Relaxed structures from a DFT study of the reaction AlH(CH3)2* → Al(CH3)2* + H* on Al-terminated Al3Ti(110) precovered with 3.6 CH3CH(CH3)O per nm²

They can include metastable forms and reference structures, such as a clean host or a free molecule. Learned potentials proposed many of the starting structures, and made any amorphous part.

A slab (Al66C15H35O5Ti18), relaxed in rev-vdW-DF2 with the first 48 atoms held:
139
Lattice="10.842 0 0 -2.7105 12.9145 0 0 0 27.5" pbc="T T F"
Al 1.355 2.152 6
Al 4.066 2.152 6
Al 6.776 2.152 6
Al 9.487 2.152 6
Al -1.355 6.457 6
Al 1.355 6.457 6
Al 4.066 6.457 6
Al 6.776 6.457 6
Al -1.355 10.762 6
Al 1.355 10.762 6
Al 4.066 10.762 6
Al 6.776 10.762 6
Al 0 0 7.355
Ti 2.711 0 7.355
Al 5.421 0 7.355
Ti 8.132 0 7.355
Ti 0 4.305 7.355
Al 2.71 4.305 7.355
Ti 5.421 4.305 7.355
Al 8.132 4.305 7.355
Al 0 8.61 7.355
Ti 2.711 8.61 7.355
Al 5.421 8.61 7.355
Ti 8.131 8.61 7.355
Al 1.355 2.152 8.71
Al 4.066 2.152 8.71
Al 6.776 2.152 8.71
Al 9.487 2.152 8.71
Al -1.355 6.457 8.71
Al 1.355 6.457 8.71
Al 4.066 6.457 8.71
Al 6.776 6.457 8.71
Al -1.355 10.762 8.71
Al 1.355 10.762 8.71
Al 4.066 10.762 8.71
Al 6.776 10.762 8.71
Ti 0 0 10.066
Al 2.711 0 10.066
Ti 5.421 0 10.066
Al 8.132 0 10.066
Al 0 4.305 10.066
Ti 2.71 4.305 10.066
Al 5.421 4.305 10.066
Ti 8.132 4.305 10.066
Ti 0 8.61 10.066
Al 2.711 8.61 10.066
Ti 5.421 8.61 10.066
Al 8.131 8.61 10.066
Al 1.364 2.159 11.438
Al 4.056 2.162 11.417
Al 6.779 2.163 11.416
Al 9.483 2.161 11.425
Al -1.341 6.47 11.427
Al 1.348 6.469 11.414
Al 4.073 6.478 11.42
Al 6.772 6.476 11.415
Al -1.369 10.768 11.403
Al 1.346 10.769 11.413
Al 4.073 10.772 11.416
Al 6.794 10.772 11.408
Ti -0.001 4.293 12.723
Ti 5.417 4.327 12.699
Ti 8.138 8.596 12.698
Ti 0.003 12.887 12.742
Ti 5.415 12.891 12.719
Ti 2.713 8.642 12.77
Al -0.002 0.02 12.93
Al 2.705 4.35 12.94
Al 8.134 4.338 12.932
Al -0.011 8.637 12.902
Al 5.438 8.654 12.898
Al 5.424 0.035 13.014
Al 1.292 2.223 14.131
Al 9.491 2.175 14.124
Al 4.125 2.257 14.064
Al 6.726 2.26 14.082
Al 4.048 6.545 14.119
Al 6.806 6.532 14.107
Al 9.451 6.517 14.134
Al 1.397 6.573 14.088
Al -1.324 10.792 14.094
Al 1.37 10.78 14.075
Al 4.056 10.789 14.081
Al 6.731 10.832 14.097
O 2.755 1.987 15.343
O 8.066 2.144 15.429
O 0.034 6.396 15.417
O 5.433 6.579 15.447
O 8.124 10.717 15.421
H 7.606 8.84 16.132
H 7.305 0.431 16.321
H 9.613 4.169 16.269
H -0.98 12.644 16.335
H 1.15 4.95 16.371
H -0.784 9.048 16.392
H 5.7 4.834 16.533
C 8.015 9.783 16.543
H 9.758 0.377 16.565
H 3.943 0.878 16.604
C 7.833 1.356 16.633
C 0.325 5.642 16.635
C 2.998 1.45 16.678
C 5.474 5.901 16.731
H 3.331 5.581 16.786
H 7.516 6.566 17.012
C 1.877 0.519 17.086
H 6.018 2.453 17.056
C -0.869 4.821 17.078
C -1.455 9.517 17.131
H 6.077 10.59 17.108
H 0.939 1.081 17.193
C 9.159 0.985 17.259
H 3.957 3.291 17.3
H 1.545 7.303 17.32
H 9.15 5.474 17.402
C 4.121 6.04 17.399
H 9.723 1.893 17.522
H 3.883 7.107 17.534
H -0.992 10.45 17.489
C 6.947 2.163 17.568
C 3.168 2.609 17.645
C 6.574 6.515 17.578
C 7.054 10.365 17.565
H 2.228 3.179 17.724
C 0.786 6.612 17.712
H 7.465 3.079 17.893
H -0.582 4.191 17.936
H 6.295 7.536 17.877
H -1.552 8.832 17.988
H 7.466 11.291 17.99
H 2.111 0.05 18.055
H -0.063 7.204 18.08
H 8.995 0.401 18.178
H 4.12 5.551 18.386
H 6.894 9.651 18.387
H 6.682 1.569 18.457
H 6.744 5.915 18.486
H 3.438 2.241 18.648
H 1.219 6.061 18.562
